When the reaction [C11H19O2]* + MoO2Cl2 → Cl* + [C11H19O2]MoO2Cl at a full inhibitor layer of 2,2,6,6-tetramethyl-3,5-heptanedione (enol) (bound by Hthd + NH2* → C11H19O2* + NH3; 1.7 per nm²) on a-Si3N4 slab terminated by NH2 (4.3 nm⁻²) and NH (4.3 nm⁻²) (lateral cell area 1.16 nm², under 10 Pa of gas) is calculated with transition-state theory on rev-vdW-DF2//r²SCAN+rVV10 (remark: not checked against measurements; from a constrained structure, not a true saddle; its edge-sharing tetrahedra may be unusually reactive; one patch of a glass that a learned potential made; the final products' energy is unknown; the slab has a lower form; with estimated vibrations), the log10 of the net rate per site in s⁻¹ at 250 °C, for this reaction in the absence of competing ones is -30.5, the log10 of the net rate per site in s⁻¹ at 400 °C, for this reaction in the absence of competing ones is -23.8 and the log10 of the net rate per site in s⁻¹ at 550 °C, for this reaction in the absence of competing ones is -19.4.
When the reaction SiClCH3* → CH3* + SiCl* on Si-terminated tetragonal MoSi2(112) is calculated with optB88-vdW//rev-vdW-DF2 (remark: the same calculation in rev-vdW-DF2 missed its lab check), the transition-state energy relative to the adsorbed reactant is 1.37 eV.
We ran PBE0-D3(BJ)//ωB97X-D3(BJ) on the gas-phase dissociation SnF4(NMe3) → SnF3(NMe3) + F (remark: not checked against measurements) and found that its bond cleavage energy at 0 K is 4.64 eV.
We ran one-shot HSE06 on r²SCAN+rVV10 orbitals and geometries on a freestanding (100)-oriented tetragonal ZrO2 (P42/nmc) thin film with a thickness of 8 cation layers (indices w.r.t. 3.6×3.6×5.2 Å cell, O swapped for 2 F on both sides, 3× per side per 37 Å²) (remark: not checked against measurements; it may have no barrier to the lower form; only metastable; the k-mesh can miss a band edge) and found that its ionization energy of the surface with the higher vacuum level is 10.48 eV, its depth of the valence band maximum below the lower of the two surface vacuum levels is 10.36 eV, its electron affinity Eea of the termination with the higher vacuum energy is 4.85 eV, its depth of the conduction band minimum below the lower of the two surface vacuum levels is 4.72 eV and its theoretical band-gap energy (counting any surface states) is 5.63 eV.
When lanthanum-doped ZrO2, monoclinic P21/c polymorph, 12.5% cation-site substitution, 3.12% of O sites vacant as compensation (film constrained in plane to the (111) net of the polar phase, biaxially strained by +2%, own lowest-energy orientation, alloy modeled by one Zr28La4O62 SQS) is calculated with r2SCAN (remark: not checked against measurements), the shortest edge length of the pseudo-cubic unit cell is 5.097 Å, the bpc (apc ≤ bpc ≤ cpc) is 5.226 Å and the longest pseudocubic lattice constant is 5.392 Å.
We ran HSE06 on r²SCAN geometries on a Zn atom (neighbours O at 1.85, 1.89 and 1.93 Å; nearest metal Ga at 3.00 Å; 3.32 Å from the defect) at an O vacancy (charge +2; the missing O was bonded to 1 Ga and 2 Zn; nearest metals Zn at 1.9 Å, Ga at 2.1 Å, Zn at 2.6 Å, Zn at 2.8 Å and Zn at 3.3 Å) in amorphous InGaZnO4 (a-InGaZnO4) (remark: such values missed their lab check; a learned potential made the glass) and found that its zinc-67 quadrupolar coupling C_Q is 46.9 MHz and its EFG tensor asymmetry is 0.50.
We ran transition-state theory on ωB97M-V//r²SCAN+rVV10 with a CCSD(T) cluster correction on the etch step (*O)2SiF2 + HF(g) → (*O)SiF3 + *OH (HF breaking the Si-O back bond, with a neighbouring group of the surface as the proton's relay; once the site has reacted with 1 HF) on α-cristobalite SiO2(101) with 4.9 single Si-OH groups per nm² (cell area 1.63 nm²) (remark: r2SCAN+rVV10 missed its lab check on barriers) and found that its lg(r/s⁻¹) per free surface site at 25 °C, starting from the gas at a pressure of 1 Torr is -20.7, its lg(r/s⁻¹) per free surface site at 250 °C, starting from the gas at a pressure of 1 Torr is -11.4, its lg(r/s⁻¹) per free surface site at 600 °C, starting from the gas at a pressure of 1 Torr is -6.5, its log10 of the kinetic constant in s⁻¹ for the adsorbed molecule passing over the barrier at 25 °C is -17.9, its log10 of the kinetic constant in s⁻¹ for the adsorbed molecule passing over the barrier at 250 °C is -5.3 and its log10 of the kinetic constant in s⁻¹ for the adsorbed molecule passing over the barrier at 600 °C is 1.3.
When a Ga atom (bonded to 5 O; 3.93 Å from the defect) at an O vacancy (charge +2; the missing O was bonded to 3 In and 1 Ga; nearest metals In at 2.2 Å, Ga at 2.2 Å, In at 2.4 Å, In at 2.7 Å and Zn at 3.0 Å) in amorphous multicomponent oxide with In, Ga and Zn cations in a mole ratio of 4:1:1 is calculated with r2SCAN (remark: such values missed their lab check; a learned potential made the glass; includes a lasting rearrangement of the glass), the nuclear quadrupole coupling constant C_Q of ⁷¹Ga is 13.8 MHz and the EFG tensor asymmetry is 0.28.
We ran r²SCAN-D4/SMD//B3LYP-D4 with no outer waters on the aqueous conversion of [Pb(C2H4NO2)(H2O)3]⁺ (roughly square pyramidal, singlet, ligand bound by 1 amine N and 1 carboxyl O) to [Pb(C2H4NO2)(H2O)]⁺ (trigonal pyramidal, singlet, ligand bound by 1 amine N and 1 carboxyl O) (balanced by liquid water; ligand, in any protonation state: glycinate) (remark: not checked against measurements) and found that its ΔG⦵ at 25 °C is -4.0 kJ/mol.
We ran r²SCAN on r²SCAN+rVV10 geometries on a surface Rh atom (bonded to 9 Rh, and to C of the adsorbate; 0.1 Å above the adsorbate-free surface's top heavy atom; one of 4 alike) beside the adsorbed product of the step CoCp(CO)2 → Co(C5H5)(CO)* + CO* on adsorbate-free Rh(111) (adsorbed at a surface density of 1.01 × 10¹⁴ per cm²) (remark: the product may have lower forms) and found that its Q_Bader of Rh (ground state) is 0.04 e, its Rh Bader charge (core-hole state, incl. hole charge) is -0.08 e and its full span of initial-state Rh 3d5/2 XPS shifts within the set of like atoms (highest − lowest) is 0.10 eV.
When the reaction Si-O + HBr → Si-Br + H-O of one molecule with one Si-O bond in non-crystalline Si2N2O (at one 1.63 Å bond picked as typical, with the attacked Si bonded to 2 O and 2 N, and the leaving O to 2 Si at an angle of 135° to the bond, before the molecule comes) is calculated with r²SCAN+rVV10 (remark: a learned potential made the glass), the net atomic charge on the attacked Si (Bader) is 3.20 e and the leaving O Bader charge is -1.64 e.
We ran LDA on a 4-layer stack of InSe in AbbA BccB AbbA BccB stacking (sites lettered from the bottom, anions in capitals, doped by two symmetric gates, carriers at 300 K, atoms held fixed, steps are vacuum above minus below, each extrapolated to the plane midway between the outermost atoms) (remark: the same calculation in r2SCAN+rVV10 missed its lab check) and found that its potential step ΔV at 3×10¹³ cm⁻² hole doping is -11.5 mV, its potential step ΔV at 1×10¹³ cm⁻² hole doping is -12.5 mV, its potential step ΔV at 0.3×10¹³ cm⁻² hole doping is -13.1 mV, its step in electrostatic potential with no mobile charge carriers is -13.4 mV, its ΔV at ne = 0.3×10¹³ cm⁻² is -13.1 mV and its ΔV at ne = 1×10¹³ cm⁻² is -12.5 mV.
When an O atom (bonded to 1 In, 1 Ga and 1 Zn; 1.78 Å from the defect) at interstitial H (charge -1; as a hydroxyl; nearest metals Ga at 2.4 Å, In at 2.7 Å, In at 2.8 Å, Ga at 3.1 Å and Zn at 3.4 Å) in amorphous multicomponent oxide with In, Ga and Zn cations in a mole ratio of 1:3:2 is calculated with HSE06 on r²SCAN geometries (remark: such values missed their lab check; a learned potential made the glass; metals trap two of the electrons, and in HSE06 such forms are almost never as stable as charge +1; the sign means little, as η is near 1), the ¹⁷O quadrupolar coupling constant C_Q is 3.16 MHz.
When CHC(ads) on TiN(100), mixed N–Ti termination (A = 1.07 nm²) is calculated with rev-vdW-DF2 (remark: not checked against measurements; at best metastable in rev-vdW-DF2), the E_f per adsorbate at 10.2 nm⁻² (average, referenced to CH4(g) and H2(g)) is 4.61 eV.
When lead at the Σ5 (210)[001] symmetric tilt grain boundary in fcc aluminum (solute replacing Al at 2.0 Å from the GB plane, coverage of 1 atom per 0.89 nm²) is calculated with r2SCAN (remark: this method missed its lab check), the energy of the segregated solute minus that of the solute on a substitutional site in bulk Al is -0.92 eV.
We ran LDA on r²SCAN geometries on the intrinsic SF on (111) in GaSb in No. 216 and found that its electron potential-energy step across the fault, towards the cation face is -0.021 eV.